{"compound": "FrAsH", "space_group": "C2/m", "method": "PET-MAD-S 1.6 (machine-learned potential)", "remark": "doubtful: it relaxed to a cell whose proportions differ from the given one's by over 8%", "lowest zone-center optical phonon frequency (negative if imaginary) [cm^-1]": 27.63}
{"compound": "PdPtGe", "space_group": "I-4m2", "method": "PBEsol", "lowest zone-center optical phonon frequency (negative if imaginary) [cm^-1]": 125.3}
{"compound": "Au3CuGa2", "space_group": "Pmmn", "method": "PET-MAD-S 1.6 (machine-learned potential)", "lowest zone-center optical phonon frequency (negative if imaginary) [cm^-1]": 34.89}
{"compound": "LaScPd2", "space_group": "P4/mmm", "method": "MACE-MPA-0 (machine-learned potential)", "lowest zone-center optical phonon frequency (negative if imaginary) [cm^-1]": 56.62}